Calculated properties

At the DFT-HSE06 level, As on Se's site in MgZn3Se4 (P-43m) (an ordered alloy) (remark: the host's gap may be too narrow; not checked against measurements) shows a (+/0) donor level above the valence band of 0.41 eV, a (+/0) donor level below the conduction band of 2.23 eV, a (0/-) acceptor level above the valence band of 0.95 eV and a (0/-) acceptor level below the conduction band of 1.69 eV.